RPBE run on solute hydrogen at the asymmetric Σ75 (3 4̄ 0)/(2 1̄1 10) interface between two body-centred cubic molybdenum grains misoriented by 52.2°, lowest arrangement found, 1.34 solute atoms per nm² (remark: not checked against measurements) finished: segregation energy from its most stable site in bulk Mo, mean per solute atom (negative if bound) = -0.86 eV